Computed values

crystal  symmetry  system  functional  result
tetragonal InGa4P3As2  I-4m2, no. 119  neutral P vacancy (site 2 of 2), supercell of 30 atoms  r2SCAN+rVV10  theoretical widest gap near the Fermi level 0.840 eV; theoretical gap between filled and empty levels 0.000 eV
SrPdF4  I4/mcm  K substituting for Sr, 1 in 4  DD-RSH-CAM  theoretical widest gap near the Fermi level 3.978 eV; theoretical gap between filled and empty levels 0.000 eV; net spin moment of the cell 1 μB; largest spin moment on one atom 0.392 μB
2H-CuAlO2  P63/mmc  Pt substituting for Cu, 1 in 8  HSE06  theoretical widest gap near the Fermi level 1.178 eV; theoretical gap between filled and empty levels 0.311 eV; net spin moment of the cell 1 μB; largest spin moment on one atom 0.286 μB
W3MoS3Te5  P1  -  vdW-DF-cx  theoretical widest gap near the Fermi level 0.452 eV; theoretical gap between filled and empty levels 0.452 eV